DFT results

* half-Heusler NiZnSb: r2SCAN (remark: not checked against measurements) Drude plasma frequency squared, (ħω_p,D)² 45.9 eV²
* SrPt3Al2 in P6/mmm, #191: PBEsol (remark: not checked against measurements; the lattice has imaginary phonons at 295 K in one or more functionals) squared Drude plasma frequency (ħω_p)² along a 10.5 eV², (ħω_p,c)² 69.3 eV²
* CsCl-type AgZn: RPBE (remark: not checked against measurements) Drude plasma frequency squared, (ħω_p,D)² 84.1 eV²
* FeB-type titanium monosilicide in Pnma, #62: RPBE (remark: not checked against measurements) squared Drude plasma frequency (ħω_p)² along a 5.35 eV², (ħω_p,b)² 5.59 eV², (ħω_p,c)² 5.50 eV²
* LiAg2Ge in Fm-3m: r2SCAN + spin-orbit coupling (remark: not checked against measurements) Drude plasma frequency squared, (ħω_p,D)² 45.2 eV²
* Heusler MgNi2Sn: RPBE (remark: not checked against measurements) Drude plasma frequency squared, (ħω_p,D)² 38.0 eV²
* Re3N in P-6m2: r2SCAN + spin-orbit coupling (remark: not checked against measurements) squared Drude plasma frequency (ħω_p)² along a 31.4 eV², (ħω_p,c)² 47.9 eV²
* A15 Mo3Al: r2SCAN (remark: not checked against measurements) Drude plasma frequency squared, (ħω_p,D)² 17.6 eV²
* C54-titanium disilicide, cell axes in order of increasing length a, b, c: r2SCAN (remark: not checked against measurements) squared Drude plasma frequency (ħω_p)² along a 29.8 eV², (ħω_p,b)² 29.5 eV², (ħω_p,c)² 25.8 eV²
* Pd2In3 in P-3m1, #164: r2SCAN (remark: not checked against measurements) squared Drude plasma frequency (ħω_p)² along a 38.6 eV², (ħω_p,c)² 23.8 eV²
* L12 ScGa3: r2SCAN (remark: not checked against measurements) Drude plasma frequency squared, (ħω_p,D)² 51.3 eV²
* CuAu3 in Pm-3m: r2SCAN + spin-orbit coupling (remark: not checked against measurements) Drude plasma frequency squared, (ħω_p,D)² 47.6 eV²
* D022 TaNi3 in I4/mmm: PBEsol (remark: not checked against measurements) squared Drude plasma frequency (ħω_p)² along a 20.2 eV², (ħω_p,c)² 14.8 eV²
* C54 TiGe2 in Fddd, with a the shortest axis and c the longest: RPBE (remark: not checked against measurements) squared Drude plasma frequency (ħω_p)² along a 23.1 eV², (ħω_p,b)² 21.9 eV², (ħω_p,c)² 21.2 eV²
* hexagonal nickel antimonide: RPBE (remark: not checked against measurements) squared Drude plasma frequency (ħω_p)² along a 38.4 eV², (ħω_p,c)² 32.9 eV²
* LiBi in P4/mmm, #123: PBEsol (remark: not checked against measurements) squared Drude plasma frequency (ħω_p)² along a 92.2 eV², (ħω_p,c)² 37.4 eV²
* Ru2Si in Pnma, #62: r2SCAN + spin-orbit coupling (remark: not checked against measurements) squared Drude plasma frequency (ħω_p)² along a 7.79 eV², (ħω_p,b)² 19.1 eV², (ħω_p,c)² 9.05 eV²
* CrB-type VB in Cmcm: PBEsol (remark: not checked against measurements) squared Drude plasma frequency (ħω_p)² along a 12.7 eV², (ħω_p,b)² 20.5 eV², (ħω_p,c)² 19.8 eV²
* YAu2Si2 in I4/mmm, #139: r2SCAN (remark: not checked against measurements) squared Drude plasma frequency (ħω_p)² along a 25.4 eV², (ħω_p,c)² 24.9 eV²
* LuNi2Si2 in I4/mmm: PBEsol (remark: not checked against measurements) squared Drude plasma frequency (ħω_p)² along a 21.2 eV², (ħω_p,c)² 37.7 eV²
* epsilon-NiIn: r2SCAN + spin-orbit coupling (remark: not checked against measurements) squared Drude plasma frequency (ħω_p)² along a 8.53 eV², (ħω_p,c)² 61.0 eV²
* fcc Ca in Fm-3m: r2SCAN (remark: not checked against measurements) Drude plasma frequency squared, (ħω_p,D)² 21.7 eV²
* antifluorite Rh2As: RPBE (remark: not checked against measurements) Drude plasma frequency squared, (ħω_p,D)² 35.1 eV²
* D019 MoRh3 in P63/mmc, #194: RPBE (remark: not checked against measurements) squared Drude plasma frequency (ħω_p)² along a 21.3 eV², (ħω_p,c)² 22.1 eV²
* Ti3B4 in Immm: RPBE (remark: not checked against measurements) squared Drude plasma frequency (ħω_p)² along a 24.5 eV², (ħω_p,b)² 11.1 eV², (ħω_p,c)² 9.32 eV²
* YMgCu4 in F-43m, #216: PBEsol (remark: not checked against measurements) Drude plasma frequency squared, (ħω_p,D)² 21.2 eV²
* B2 ScAl: RPBE (remark: not checked against measurements) Drude plasma frequency squared, (ħω_p,D)² 12.5 eV²
* Mo3B2 in P4/mbm, #127: r2SCAN + spin-orbit coupling (remark: not checked against measurements) squared Drude plasma frequency (ħω_p)² along a 36.2 eV², (ħω_p,c)² 25.8 eV²
* trinickel silicide (Ni3Si) in Pm-3m, #221: PBEsol (remark: not checked against measurements) Drude plasma frequency squared, (ħω_p,D)² 3.35 eV²
* B11 TiCu: PBEsol (remark: not checked against measurements) squared Drude plasma frequency (ħω_p)² along a 21.6 eV², (ħω_p,c)² 15.9 eV²
* L12 VRh3: r2SCAN + spin-orbit coupling (remark: not checked against measurements) Drude plasma frequency squared, (ħω_p,D)² 31.3 eV²
* AlB2-type magnesium diboride in P6/mmm, #191: RPBE (remark: not checked against measurements) squared Drude plasma frequency (ħω_p)² along a 49.9 eV², (ħω_p,c)² 43.4 eV²